the aqueous cleavage of the Si-H bond of Si(SiH3)3-H (a cluster model of silicon) by water, 6 further explicit waters, in pure water, direct path with no adduct | ωB97M-V/SMD//B3LYP-D4 (remark: this method missed its lab check) | electronic energy ΔE of the prereaction complex referenced to the free reactants: -25.5 kJ/mol | apparent electronic barrier ΔE‡ from the separated reactants, Si-O forms, Si-H breaks and 4 H transfers: 101.5 kJ/mol | electronic energy of the exit-channel complex relative to the separated-reactant asymptote: -40.4 kJ/mol
the aqueous cleavage of the Ge-Si bond of GeH2(OH)-SiH3 (a cluster model of SiGe) by water (helped by NH3), 3 further explicit waters, etchant at 1 mol/L, direct path with no adduct | ωB97M-V/SMD//B3LYP-D4 (remark: this method missed its lab check) | electronic energy ΔE of the prereaction complex referenced to the free reactants: -30.1 kJ/mol | electronic energy of the first transition state relative to the separated reactants (Ge-O forms, Ge-Si breaks and H transfer): 69.9 kJ/mol | electronic energy change from the separated reactants to the intermediate in which the bond is broken and the central atom bears a new group: 50.7 kJ/mol | ΔE(TS2, H transfer) relative to separated reactants: 74.1 kJ/mol | electronic energy of the exit-channel complex relative to the separated-reactant asymptote: -50.2 kJ/mol
Si–C bond breaking by HF molecules in aqueous solution for SiF3–C6H5, a cluster model of an unexposed or plasma-treated low-k dielectric film, 3 additional explicit water molecules, 1 M etchant, associative mechanism | ωB97M-V/SMD//B3LYP-D4 (remark: this method missed its lab check) | electronic energy ΔE of the prereaction complex referenced to the free reactants: -28.5 kJ/mol | electronic energy of TS1 (Si–F bond formation and H transfer) relative to the separated reactants: -17.3 kJ/mol | electronic energy of the intermediate (IM, adduct) relative to the separated-reactant asymptote: -53.1 kJ/mol | electronic energy change from the separated reactants to the second transition state, in which the Si–C bond is cleaved and 2 H transfers take place: 59.7 kJ/mol | electronic energy of the exit-channel complex relative to the separated-reactant asymptote: -147.8 kJ/mol
hydrolytic Sn–N bond scission by H2O in aqueous solution (oxidised tin nitride surface modelled as a SnF3-NHSn(OH)3 cluster), hydrolysis in pure water, 3 additional explicit water molecules | ωB97M-V/SMD//B3LYP-D4 (remark: this method missed its lab check; includes the metal's uptake of water; the metal may hold too few waters; forms with a further bridge, which can be much lower, were left out) | electronic energy ΔE of the prereaction complex referenced to the free reactants: -252.7 kJ/mol | transition-state electronic energy for Sn–N bond cleavage relative to separated reactants: -170.2 kJ/mol | electronic energy of the exit-channel complex relative to the separated-reactant asymptote: -255.0 kJ/mol
the aqueous cleavage of the Si-Si bond of SiH(SiH3)F-SiH3 (a cluster model of silicon) by water (helped by H3PO4), 3 further explicit waters, etchant at 1 mol/L, associative path | ωB97M-V/SMD//B3LYP-D4 (remark: this method missed its lab check) | electronic energy ΔE of the prereaction complex referenced to the free reactants: -46.2 kJ/mol | electronic energy of TS1 (Si–O bond formation and H transfer) relative to the separated reactants: 21.4 kJ/mol | electronic energy of the first intermediate (adduct) relative to the separated reactants: 14.4 kJ/mol | TS2 electronic energy referenced to the free reactants (Si-Si bond-breaking step): 52.6 kJ/mol | Eel(INT2, bond cleaved, new group on the center) − Eel(separated reactants): 46.3 kJ/mol | E_rel of TS3 (3 H transfers, electronic energy, zero at isolated reactants): 62.5 kJ/mol
the aqueous cleavage of the Zr-O bond of Zr(OSiH3)2(OH)-OSiH3 (a cluster model of a silicate of Zr) by HCl, 3 further explicit waters, etchant at 1 mol/L, its parts already together, a path on which the metal first binds the new group | ωB97M-V/SMD//B3LYP-D4 (remark: this method missed its lab check; includes the metal's uptake of water; the metal may hold too few waters; forms with a further bridge, which can be much lower, were left out) | electronic energy ΔE of the prereaction complex referenced to the free reactants: -144.7 kJ/mol | ΔE‡_el (separated reactants → TS1, Zr-Cl bond formation): -118.4 kJ/mol | electronic energy of intermediate I1 (bond retained, non-aqua ligand newly attached to the metal) measured from the separated-reactant limit: -144.7 kJ/mol | ΔE_elec of transition state TS2 (3-fold H transfer) vs. separated reactants: -90.5 kJ/mol | electronic energy, with respect to the isolated reactants, of the second intermediate with the bond unbroken and a new group other than H2O bound to the metal centre: -116.3 kJ/mol | electronic energy of the third saddle point (Zr-O breaking) relative to the separated-reactant limit: -95.9 kJ/mol
neutral aqueous hydrolysis of Sn(OH)–OSnOH (a cluster mimicking SnO) at the Sn–O bond, hydrolysis in pure water, 3 additional explicit water molecules | ωB97M-V/SMD//B3LYP-D4 (remark: this method missed its lab check; includes the metal's uptake of water; the metal may hold too few waters; forms with a further bridge, which can be much lower, were left out) | electronic energy ΔE of the prereaction complex referenced to the free reactants: -133.9 kJ/mol | electronic energy of the exit-channel complex relative to the separated-reactant asymptote: -106.5 kJ/mol
the aqueous cleavage of the Ge-Si bond of GeH(SiH3)(OH)-SiH3 (a cluster model of SiGe) by acid hydrolysis with H3O⁺, 3 further explicit waters, etchant at 1 mol/L, direct path with no adduct | ωB97M-V/SMD//B3LYP-D4 (remark: this method missed its lab check; probably too high, as the hydronium must stay beside the bond) | electronic energy ΔE of the prereaction complex referenced to the free reactants: -43.3 kJ/mol | electronic energy of the exit-channel complex relative to the separated-reactant asymptote: -47.5 kJ/mol